| Crystal | Space group | Case | Functional | Result |
|---|---|---|---|---|
| CdZn3O4 | R3m, #160 | - | PET-MAD-S 1.6 (machine-learned potential) | lowest optical phonon at the zone centre (negative if imaginary) 44.17 cm⁻¹; mean lattice thermal conductivity at 300 K 14.54 W/(m K); lattice thermal conductivity across the c axis at 300 K 17.96 W/(m K); lattice thermal conductivity along the c axis at 300 K 7.708 W/(m K); mean lattice thermal conductivity at 300 K with a single isotope of each element 15.55 W/(m K) |
| TiMnCoGe | F-43m | - | DFT (r2SCAN) | lowest optical phonon at the zone centre (negative if imaginary) 237.8 cm⁻¹ |
| Ta3NbCo4Ge4 | P-43m | +0.5% uniaxial strain along [110] | HSE12 | lowest optical phonon at the zone centre (negative if imaginary) 119.9 cm⁻¹ |
| Pd2P | Fm-3m, #225 | - | DFT (r2SCAN) | lowest optical phonon at the zone centre (negative if imaginary) 157.1 cm⁻¹; electron-phonon coupling constant λ 0.852; electrons' mean free path at 300 K 4.350 nm |
| HfSn2Se6 | R-3 | +3.6% uniaxial strain along [11-20], other dimensions held | rVV10 | lowest optical phonon at the zone centre (negative if imaginary) 17.86 cm⁻¹ |
| LaRu2Si2N | I4/mmm | - | PET-OMat-S (machine-learned potential) | lowest optical phonon at the zone centre (negative if imaginary) 68.79 cm⁻¹ |
| Cd3Zn3SeTe5 | P3m1, #156 | +3% uniaxial strain along [0001] | DFT (PBEsol) | lowest optical phonon at the zone centre (negative if imaginary) 20.99 cm⁻¹ |
| Pt2Al | Cmc2_1, #36 | on the lattice of Ni2Al | DFT (r2SCAN) | lowest optical phonon at the zone centre (negative if imaginary) 94.91 cm⁻¹ |